Simulation summary

Crystal; Space group; Case; Method; Remark; Result; observed
cubic Ga3BP4; P-43m, #215; -; PBE; -; "density 3.901 g/cm3; mean nearest-neighbour distance 2.176 angstrom; a 5.270 angstrom; average nearest-neighbor distance around Ga (CN = 4) 2.364 angstrom; average nearest-neighbor distance around B (CN = 4) 2.063 angstrom"; -
ZrTiO4; I-4m2; -; PBEsol; -; maximum zone-centre vibrational frequency of the computational cell 831.0 cm-1; -
cubic Te5Se3; Pm-3m, #221; -; PBE; -; average DOS within approximately ±0.4 eV of the Fermi level 0.559 states/eV per atom; -
hexagonal ordered GaTe0.5Se0.5; P63mc, #186; 2D sheet, thickness of 4 layers; PBE+D3(BJ); doubtful; electron effective mass m* 0.15 m₀; -
monoclinic Hf2TiVO8 (hafnium titanium vanadium oxide); P2/m, #10; neutral Va(O) (next to 2 Hf and 1 Ti), supercell size: 24 atoms, reference: pure elements; PBEsol; -; formation enthalpy 5.69 eV; -
AlIn5TeSe3S2; -; 2D sheet; PBEsol; doubtful; conduction band minimum below the vacuum level 4.31 eV; -
CrSi; P213; (001) surface, 4.5 Å film; r2SCAN; doubtful; E_vac − E_F 4.65 eV; CrSi (P213): work function 3.47 eV (298 K)
orthorhombic Zr-Ga-Bi compound Zr2GaBi; Amm2, #38; (010) slab, 5.9 Å thick layer; PBEsol; -; average DOS within approximately ±0.2 eV of the Fermi level 1.103 states/eV per atom; -
α-quartz SiO2; P3221; (0001) surface, 5.5 Å film; PBEsol; -; conduction band minimum below the vacuum level 4.78 eV; SiO2 (amorphous): electron affinity 0.9 eV (300 K, approximate)
triclinic In2Ga3AsN4; P1, #1; -; PET-MAD-S 1.6 (machine-learned potential); -; cell volume per atom 14.8 A^3/atom; -
MoPt2; Immm; (001) surface, 8.3 Å film; PBEsol; -; "mean nearest-neighbour distance 2.687 angstrom; film thickness (nucleus to nucleus) 6.703 angstrom; minimum interatomic distance 2.666 angstrom"; -
TaSiAs; P4/nmm; neutral Ta-on-As antisite, 24-atom cell; r2SCAN; -; average DOS within approximately ±0.4 eV of the Fermi level 0.269 states/eV per atom; -